Calculated properties

transition-state theory on HSE06-D3(BJ)//r2SCAN+rVV10 run on slab of Ge(100)-(2×1) with one OH and one H bonded to every dimer, OH lining one side of the row and H the other, etch step (*Ge)2(*GeH)Ge(OH) + HCl(g) → (*Ge)2GeCl(OH) + *GeH2 (HCl breaking the Ge-Ge dimer bond), at the Ge that starts bonded to O at 1.80, Ge at 2.44, Ge at 2.45 and Ge at 2.51 Å, whose 2.51 Å bond breaks, 1.28 nm² cell (remark: r2SCAN+rVV10 missed its lab check on barriers; a higher saddle may lie on the way; a lower path may exist) finished: log10 reaction rate (s⁻¹ per free site, from gas, 1 Torr, 250 °C) = -6.9, log10 reaction rate (s⁻¹ per free site, from gas, 1 Torr, 600 °C) = -2.9
transition-state theory on HSE06-D3(BJ)//r2SCAN+rVV10 with a CCSD(T) cluster correction run on α-quartz SiO2(0001) with 9.7 geminal silanols per nm², etch step (*O)SiCl3 + HCl(g) → *OH + SiCl4(g) (HCl breaking the last Si-O back bond; once the site has reacted with 1 HCl), 1.44 nm² cell (remark: r2SCAN+rVV10 missed its lab check on barriers; a higher saddle may lie on the way) finished: log10 reaction rate (s⁻¹ per free site, from gas, 1 Torr, 25 °C) = -34.4, log10 reaction rate (s⁻¹ per free site, from gas, 1 Torr, 250 °C) = -18.8, log10 reaction rate (s⁻¹ per free site, from gas, 1 Torr, 600 °C) = -10.4, log10 of the elementary-step rate constant in s⁻¹ from the adsorbed state at T = 25 °C = -29.9, log10 of the elementary-step rate constant in s⁻¹ from the adsorbed state at T = 250 °C = -12.1, log10 of the elementary-step rate constant in s⁻¹ from the adsorbed state at T = 600 °C = -2.7
transition-state theory on rev-vdW-DF2//r2SCAN+rVV10 run on Si (001) 2x1 (clean surface), reaction B(CH3)3(g) → B(CH3)2* + CH3* (dissociative adsorption; the two halves go to the two atoms of one dimer) at whichever two nearby dimer atoms give the lowest path (bare Si and bare Si), 2.36 nm² cell (remark: r2SCAN+rVV10 missed its lab check on barriers) finished: log10 reaction rate (s⁻¹ per free site, from the gas, 1 Torr, 400 °C) = 2.7, log10 reaction rate (s⁻¹ per free site, from the gas, 1 Torr, 600 °C) = 2.1, log10 reaction rate (s⁻¹ per free site, from the gas, 1 Torr, 800 °C) = 1.8, log10 reaction rate (s⁻¹ per free site, from the gas, 1 Torr, 1000 °C) = 1.6, log10 surface reaction rate constant (s⁻¹, from the adsorbed state, 400 °C) = 10.2, log10 surface reaction rate constant (s⁻¹, from the adsorbed state, 600 °C) = 10.6
transition-state theory on r2SCAN+rVV10 run on clean (10-10) face of AlN, reaction C3H8(g) → CH(CH3)2* + H* (dissociative adsorption; CH(CH3)2 goes to the Al atom and H to the N atom) at two bonded surface atoms (bare Al and bare N), 1.23 nm² cell (remark: this method missed its lab check on barriers) finished: base-10 logarithm of the per-site rate (s⁻¹, per free site) of barrier crossing from the gas at 1 Torr and 1100 °C = 1.2, base-10 logarithm of the per-site rate (s⁻¹, per free site) of barrier crossing from the gas at 1 Torr and 1350 °C = 1.4, base-10 logarithm of the per-site rate (s⁻¹, per free site) of barrier crossing from the gas at 1 Torr and 1600 °C = 1.6, log10 k_ads→TS (k in s⁻¹) at 1100 °C = 9.9, log10 k_ads→TS (k in s⁻¹) at 1350 °C = 10.4, log10 k_ads→TS (k in s⁻¹) at 1600 °C = 10.7
transition-state theory on r2SCAN+rVV10 run on adsorbate-free Si0.5Ge0.5(100)-p(2×2) (buckled dimers), etch step PF3(g) → F (on 1 Si) + PF2 (on 1 Ge) (PF3 breaking its P-F bond), 1.22 nm² cell (remark: not checked against measurements; a higher saddle may lie on the way; one random arrangement of the alloy) finished: log10 reaction rate (s⁻¹ per free site, from gas, 1 Torr, 250 °C) = 3.6, log10 reaction rate (s⁻¹ per free site, from gas, 1 Torr, 600 °C) = 3.0, log10 of the elementary-step rate constant in s⁻¹ from the adsorbed state at T = 25 °C = 1.6, log10 of the elementary-step rate constant in s⁻¹ from the adsorbed state at T = 250 °C = 6.5, log10 of the elementary-step rate constant in s⁻¹ from the adsorbed state at T = 600 °C = 9.1
transition-state theory on HSE06-D3(BJ)//r2SCAN+rVV10 run on chlorinated α-Al2O3(0001), with 5.1 terminal Cl and 5.1 bridging OH per nm², reaction O-H* + SiCl4 → O-SiCl3* + HCl (first ligand exchange), 1.37 nm² cell (remark: r2SCAN+rVV10 missed its lab check on barriers) finished: log10 reaction rate (s⁻¹ per free site, from the gas, 1 Torr, 100 °C) = -36.5, log10 reaction rate (s⁻¹ per free site, from the gas, 1 Torr, 200 °C) = -28.7, log10 reaction rate (s⁻¹ per free site, from the gas, 1 Torr, 300 °C) = -23.6, log10 reaction rate (s⁻¹ per free site, from the gas, 1 Torr, 400 °C) = -20.0, log10 surface reaction rate constant (s⁻¹, from the adsorbed state, 100 °C) = -29.4, log10 surface reaction rate constant (s⁻¹, from the adsorbed state, 200 °C) = -20.9
transition-state theory on HSE06-D3(BJ)//r2SCAN+rVV10 run on β-Si3N4(0001) surface with 6.0 NH2/nm² and 6.0 NH/nm², reaction N-ZrCl2(NH2)* + NH3 → N-ZrCl(NH2)2* + HCl (co-reactant's ligand exchange; following N-H* + ZrCl4 → N-ZrCl3* + HCl and then N-ZrCl3* + NH3 → N-ZrCl2(NH2)* + HCl; the grafted Zr is bonded to one N and three NH2 of the surface), 1.50 nm² cell (remark: r2SCAN+rVV10 missed its lab check on barriers; the products lie above the transition state) finished: log10 reaction rate (s⁻¹ per free site, from the gas, 1 Torr, 100 °C) = -4.7, log10 reaction rate (s⁻¹ per free site, from the gas, 1 Torr, 200 °C) = -3.4, log10 reaction rate (s⁻¹ per free site, from the gas, 1 Torr, 300 °C) = -2.5, log10 reaction rate (s⁻¹ per free site, from the gas, 1 Torr, 400 °C) = -1.8, log10 surface reaction rate constant (s⁻¹, from the adsorbed state, 100 °C) = -1.2, log10 surface reaction rate constant (s⁻¹, from the adsorbed state, 200 °C) = 1.3